Computed values

- ordered AlP0.75As0.25 [No. 115], -0.8% uniaxial strain along [100]: hybrid DFT (HSE06) theoretical direct band gap 2.166 eV
- LuAgSe2 [No. 10]: vdW-DF2 theoretical direct band gap 1.496 eV
- BeCd3Se2Te2 [No. 25]: HSE12s theoretical direct band gap 1.587 eV
- Al7P3As4 [No. 160], on the lattice of Ga7P3As4: DFT (PBEsol) theoretical direct band gap 2.020 eV
- RbNaO [No. 166]: DD-r²SCANH theoretical direct band gap 2.949 eV
- Bi2O2Se [No. 139]: DFT (PBEsol) theoretical direct band gap 1.437 eV
- BeSe [No. 136], -2% uniaxial strain along [001]: DFT (LDA) theoretical direct band gap 3.403 eV; vs measured: unstrained BeSe (zincblende, F-43m): smallest direct gap 5.5 eV (direct gap at zone centre)
- Na5H4F [No. 12]: r²SCANh theoretical direct band gap 5.771 eV
- Rb2Li4PSb [No. 25]: PBEsol+D4 theoretical direct band gap 0.661 eV
- YWN3 [No. 161], at 10 GPa: hybrid DFT (HSE06) theoretical direct band gap 2.514 eV
- hexagonal WSi2 [No. 180]: B3PW91 theoretical direct band gap 1.557 eV
- CdZn4S3Te2 [R3m], at 1 GPa: hybrid DFT (HSE06) theoretical direct band gap 1.308 eV